Computed values

ordered InP0.4Sb0.6 in Imm2 was studied in DFT (PBEsol), where its θD^el equals 224.3 K.
Within DFT (PBEsol), Hf2TaNbC4 in P2/m is found to have a θD^el of 611.3 K.